Crystal, Space group, System, Method, Result
Cu2ZnSnS4, I-42m, interstitial C, "the study of a defect (r2SCAN, against HSE06's band edges)", "defect's formation energy in mid-gap, under the growth that favours it 3.93 eV; interstitial's formation energy in mid-gap, from its element 3.93 eV"
LN-type O3TiZn, -, indium at the titanium position (In(Ti)), "the study of a defect (r2SCAN, against HSE06's band edges, with one trapped carrier's self-interaction removed)", "defect's formation energy in mid-gap, under the growth that favours it 0.44 eV"
CaO8Si3Zn, P-1, interstitial aluminum atom (Al(i)), "the study of a defect (r2SCAN, against HSE06's band edges)", "defect's formation energy in mid-gap, under the growth that favours it 4.05 eV; interstitial's formation energy in mid-gap, from its element 0.58 eV"
Cd3SSe2, Cc, interstitial magnesium atom (Mg(i)), "the study of a defect (r2SCAN+rVV10, against HSE06's band edges)", "defect's formation energy in mid-gap, under the growth that favours it 0.53 eV; interstitial's formation energy in mid-gap, from its element -1.29 eV"
Ba3SnO4, Pmn21, Cu on Sn's site, "the study of a defect (r2SCAN, against HSE06's band edges)", "defect's formation energy in mid-gap, under the growth that favours it 1.18 eV"
Bi2Mg4O9, P-3c1, interstitial Zn, "the study of a defect (r2SCAN, against HSE06's band edges)", "defect's formation energy in mid-gap, under the growth that favours it 0.53 eV; interstitial's formation energy in mid-gap, from its element -2.63 eV"
CdIn4Sb4Se, R3m, interstitial chlorine atom (Cl(i)), "the study of a defect (r2SCAN+rVV10, against HSE06's band edges)", "defect's formation energy in mid-gap, under the growth that favours it 1.39 eV; interstitial's formation energy in mid-gap, from its element -0.48 eV"
HgMg3Te4, P-43m, arsenic at the tellurium position (As(Te)), "the study of a defect (r2SCAN+rVV10, against HSE06's band edges, with one trapped carrier's self-interaction removed)", "defect's formation energy in mid-gap, under the growth that favours it 1.07 eV"
As2CuIn3Se2, P-4m2, interstitial iron atom (Fe(i)), "the study of a defect (r2SCAN+rVV10, against HSE06's band edges)", "defect's formation energy in mid-gap, under the growth that favours it 1.59 eV; interstitial's formation energy in mid-gap, from its element 1.57 eV"
O5V2, C2/m, germanium at the vanadium position (Ge(V)), "the study of a defect (r2SCAN+rVV10, against HSE06's band edges)", "defect's formation energy in mid-gap, under the growth that favours it 2.32 eV"
O3SiSr, Pm-3m, boron at the silicon position (B(Si)), "the study of a defect (r2SCAN, against HSE06's band edges, with one trapped carrier's self-interaction removed)", "defect's formation energy in mid-gap, under the growth that favours it 1.27 eV"
O9Ra3Te2, P63/mmc, potassium at the radium position (K(Ra)), "the study of a defect (r2SCAN, against HSE06's band edges, with one trapped carrier's self-interaction removed)", "defect's formation energy in mid-gap, under the growth that favours it 0.57 eV"
SeZn, -, interstitial lithium atom (Li(i)), "the study of a defect (r2SCAN, against HSE06's band edges)", "defect's formation energy in mid-gap, under the growth that favours it 0.35 eV; interstitial's formation energy in mid-gap, from its element -0.94 eV"
As4BeSi2Zn, I-4, nitrogen at the arsenic position (N(As)), "the study of a defect (r2SCAN, against HSE06's band edges)", "defect's formation energy in mid-gap, under the growth that favours it 2.49 eV; defect's formation energy in mid-gap on its cheapest site, under the growth that favours it 2.49 eV"
Cu2In2S3Se, C2, interstitial hydrogen atom (H(i)), "the study of a defect (r2SCAN, against HSE06's band edges)", "defect's formation energy in mid-gap, under the growth that favours it 1.38 eV"
Lu3Ga5O12, Ia-3d, interstitial Zn, "the study of a defect (r2SCAN, against HSE06's band edges, with one trapped carrier's self-interaction removed)", "defect's formation energy in mid-gap, under the growth that favours it 2.45 eV; interstitial's formation energy in mid-gap, from its element 2.45 eV"
15R-ZnS, R3m, P on S's site, "the study of a defect (r2SCAN, against HSE06's band edges, with one trapped carrier's self-interaction removed)", "defect's formation energy in mid-gap, under the growth that favours it 0.59 eV"
AlO4Ta, C2/m, interstitial copper atom (Cu(i)), "the study of a defect (r2SCAN, against HSE06's band edges)", "defect's formation energy in mid-gap, under the growth that favours it 1.21 eV; interstitial's formation energy in mid-gap, from its element 1.21 eV"
Se2Zr, P-3m1, interstitial nitrogen atom (N(i)), "the study of a defect (r2SCAN+rVV10, against HSE06's band edges)", "defect's formation energy in mid-gap, under the growth that favours it 1.80 eV; interstitial's formation energy in mid-gap, from its element 0.77 eV"
Ti3SnO8, Immm, Cu on Sn's site, "the study of a defect (r2SCAN, against HSE06's band edges)", "defect's formation energy in mid-gap, under the growth that favours it 0.99 eV; defect's formation energy in mid-gap on its cheapest site, under the growth that favours it 0.99 eV"
Ca2O4Sn, Pbam, strontium at the calcium position (Sr(Ca)), "the study of a defect (r2SCAN, against HSE06's band edges, with one trapped carrier's self-interaction removed)", "defect's formation energy in mid-gap, under the growth that favours it 0.37 eV"
AlF3, Cmcm, interstitial silver atom (Ag(i)), "the study of a defect (r2SCAN, against HSE06's band edges)", "defect's formation energy in mid-gap, under the growth that favours it 1.12 eV; interstitial's formation energy in mid-gap, from its element 1.12 eV"
skutterudite As3Co, -, interstitial magnesium atom (Mg(i)), "the study of a defect (r2SCAN, against HSE06's band edges)", "defect's formation energy in mid-gap, under the growth that favours it 2.56 eV; interstitial's formation energy in mid-gap, from its element 1.44 eV"
O4SiZn2-IV, -, interstitial iodine atom (I(i)), "the study of a defect (r2SCAN, against HSE06's band edges, with one trapped carrier's self-interaction removed)", "defect's formation energy in mid-gap, under the growth that favours it 5.30 eV; interstitial's formation energy in mid-gap, from its element 4.24 eV"
Al2Cu2S3Te, C2, interstitial carbon atom (C(i)), "the study of a defect (r2SCAN, against HSE06's band edges)", "defect's formation energy in mid-gap, under the growth that favours it 3.78 eV; interstitial's formation energy in mid-gap, from its element 3.78 eV"
BaS3Sn2, P21/m, interstitial nickel atom (Ni(i)), "the study of a defect (r2SCAN+rVV10, against HSE06's band edges)", "defect's formation energy in mid-gap, under the growth that favours it 1.07 eV; interstitial's formation energy in mid-gap, from its element 0.79 eV"
BiO3Sc, R3c, antisite bismuth on the scandium sublattice (Bi(Sc)), "the study of a defect (r2SCAN, against HSE06's band edges)", "defect's formation energy in mid-gap, under the growth that favours it 0.77 eV"
AgGaSTe, Cc, bismuth at the sulfur position (Bi(S)), "the study of a defect (r2SCAN+rVV10, against HSE06's band edges)", "defect's formation energy in mid-gap, under the growth that favours it 1.65 eV"
Ag2CuPS4, I-4, interstitial Na, "the study of a defect (r2SCAN, against HSE06's band edges)", "defect's formation energy in mid-gap, under the growth that favours it 1.70 eV; interstitial's formation energy in mid-gap, from its element -0.50 eV"
pyrochlore Ca2O7Ta2, -, interstitial sodium atom (Na(i)), "the study of a defect (r2SCAN, against HSE06's band edges, with one trapped carrier's self-interaction removed)", "defect's formation energy in mid-gap, under the growth that favours it 1.03 eV; interstitial's formation energy in mid-gap, from its element 0.16 eV"
Cu2HgS3SiTe, Cm, interstitial sodium atom (Na(i)), "the study of a defect (r2SCAN, against HSE06's band edges)", "defect's formation energy in mid-gap, under the growth that favours it 1.44 eV; interstitial's formation energy in mid-gap, from its element -0.57 eV"
Sb2Se2S, R-3m, Bi on Se's site, "the study of a defect (r2SCAN+rVV10, against HSE06's band edges)", "defect's formation energy in mid-gap, under the growth that favours it 0.75 eV"